LAK run on MoN (space group P6₃/mmc), V(N)⁰ center, nitrogen-rich, 32 atoms/cell (remark: doubtful: it includes the strain energy of another functional's geometry) finished: formation energy = 1.35 eV
PET-OMat-S (machine-learned potential) run on SnGe5Si2 (space group R3m), neutral Ge vacancy (site 4 of 5), 32-atom cell, from the pure elements finished: formation energy = 2.53 eV
PET-OMat-S (machine-learned potential) run on Hf₂TiCN₂ (space group P3m1), Hf(Ti)⁰ center (next to 6 N), 36-atom supercell, referenced to the pure elements finished: formation energy = -0.26 eV
DFT (LDA) run on Zr₂Ir (space group I4/mcm), Zr(Ir)⁰ center, zirconium-rich, 24 atoms/cell (remark: doubtful: it includes the strain energy of another functional's geometry) finished: formation energy = 0.75 eV
RPBE run on CuP₂ (space group P2₁/c), V(P)⁰ center (4-fold site), phosphorus-rich, 24 atoms/cell (remark: doubtful: it includes the strain energy of another functional's geometry) finished: formation energy = 1.87 eV
DFT-PBEsol run on TaNbMo₂Al₁₂ (space group Pmmm), V(Al)⁰ center (site 2 of 6), 32-atom supercell, referenced to the pure elements finished: formation energy = 1.24 eV
DFT-PBEsol run on IrRh4Al5 (space group P4/m), neutral Ir-on-Rh antisite, 30-atom cell, from the pure elements finished: formation energy = 0.29 eV
DFT-PBE run on HfZrSi₂O₈ (space group I4̄m2), V(Si)⁰ center (site 1 of 2), 36-atom supercell, referenced to the pure elements finished: formation energy = 14.54 eV
vdW-DF-cx run on Ni₂CuAl₃ (space group P4mm), Ni(Cu)⁰ center, 24-atom supercell, referenced to the pure elements (remark: doubtful: it includes the strain energy of another functional's geometry) finished: formation energy = -0.36 eV
DFT-r2SCAN run on In₆AlPAs₆ (space group P1), Pᵢ⁰ center, 28-atom supercell, referenced to the pure elements finished: formation energy = 2.22 eV
DFT-PBE run on InGaAsBi (space group R3m), As(Bi)⁰ center, 28-atom supercell, referenced to the pure elements finished: formation energy = -0.50 eV
PET-OMat-S (machine-learned potential) run on TiMoN₂ (space group C2/m), V(Mo)⁰ center (site 3 of 3), 32-atom supercell, referenced to the pure elements finished: formation energy = 1.17 eV
PET-OMat-S (machine-learned potential) run on ordered Mg₀.₂₅Zn₀.₇₅O (space group Cm), V(Zn)⁰ center (site 1 of 3), 32-atom supercell at -2.4% equibiaxial strain parallel to (112̄0), pure elements as reservoirs finished: formation energy = 5.24 eV
PET-OMat-S (machine-learned potential) run on CuAl2-type Zr₂Ni, V(Ni)⁰ center, nickel-rich, 24 atoms/cell finished: formation energy = 2.01 eV
rVV10 run on K₂TaNbO₆ (space group Amm2), V(O)⁰ center (site 4 of 5), 30-atom supercell, referenced to the pure elements (remark: doubtful: it includes the strain energy of another functional's geometry) finished: formation energy = 5.87 eV
DFT-PBEsol run on wurtzite GaN (space group P63mc), neutral Ga vacancy, 36-atom cell, N-rich (remark: doubtful) finished: formation energy = 6.29 eV
PBE+D3(BJ) run on Sn₃ZnO₄ (space group Pmm2), V(Sn)⁰ center (site 1 of 2), 32-atom supercell, referenced to the pure elements finished: formation energy = 2.23 eV
DFT-PBE run on SrPbTi2O6 (space group Amm2), neutral O interstitial, 30-atom cell, from the pure elements (remark: doubtful: it includes the strain energy of another functional's geometry) finished: formation energy = 1.91 eV
SevenNet-0 (machine-learned potential) run on PbGeCSi (space group R3m), V(C)⁰ center, 28-atom supercell, referenced to the pure elements finished: formation energy = -1.91 eV
RPBE run on In2Ga4P5As (space group Pm), neutral Ga-on-In antisite (next to 2 As and 2 P), 24-atom cell, from the pure elements (remark: doubtful: it includes the strain energy of another functional's geometry) finished: formation energy = -0.82 eV
DFT-r2SCAN run on Ga₇As₃Sb₄ (space group P1), Fᵢ⁰ center, 28-atom supercell, referenced to the pure elements finished: formation energy = -2.16 eV
SevenNet-l3i5 (machine-learned potential) run on MoSSe (space group P6̄m2), Mo(S)⁰ center, 24-atom supercell at +2% equibiaxial strain parallel to (0001), pure elements as reservoirs (remark: doubtful: it includes the strain energy of another functional's geometry) finished: formation energy = 4.76 eV
DFT-r2SCAN run on ordered Hg₀.₄Zn₀.₆S (space group Cm), V(S)⁰ center (site 4 of 5), 30-atom supercell, referenced to the pure elements finished: formation energy = 2.26 eV
DFT-r2SCAN run on ScBC (space group P6₃/mmc), Cᵢ⁰ center, 24-atom supercell, referenced to the pure elements finished: formation energy = 5.69 eV
DFT (LDA) run on ordered GaTe₀.₅Se₀.₅ (space group P6₃mc), V(Se)⁰ center, 32-atom supercell, referenced to the pure elements (remark: doubtful: it includes the strain energy of another functional's geometry) finished: formation energy = 3.17 eV
MACE-MPA-0 (machine-learned potential) run on ordered In₀.₇₅Ga₀.₂₅P (space group R3m), V(In)⁰ center (site 2 of 3), 32-atom supercell, referenced to the pure elements finished: formation energy = 2.81 eV
PET-OMAD-S (machine-learned potential) run on CaYPS (space group Pmmm), V(Y)⁰ center, -1.6% biaxial strain in the (100) plane of the ordered structure, 32-atom supercell, referenced to the pure elements finished: formation energy = 7.00 eV
DFT-PBE run on ordered Hf₀.₂₅Zr₀.₇₅O₂ (space group I4̄2m), V(Zr)⁰ center (site 1 of 2), 24-atom supercell, referenced to the pure elements finished: formation energy = 16.03 eV
DFT-PBEsol run on zinc-blende Si₀.₅Ge₀.₅ (space group F4̄3m), Geᵢ⁰ center, germanium-rich, 32 atoms/cell finished: formation energy = 3.04 eV
DFT (LDA) run on Ti₄GaC₂Bi (space group P6̄m2), V(Bi)⁰ center, 32-atom supercell, referenced to the pure elements (remark: doubtful: it includes the strain energy of another functional's geometry) finished: formation energy = 0.05 eV
r²SCAN+rVV10 run on TaNbP2 (space group Cm), neutral P vacancy (site 6 of 6), 36-atom cell, from the pure elements (remark: doubtful: it includes the strain energy of another functional's geometry) finished: formation energy = 4.58 eV
MACE-MPA-0 (machine-learned potential) run on PaIr₃ (space group P4/mmm), V(Ir)⁰ center (site 1 of 2), biaxially strained by +2.4% in the (001) plane, supercell of 32 atoms, iridium-rich finished: formation energy = 2.04 eV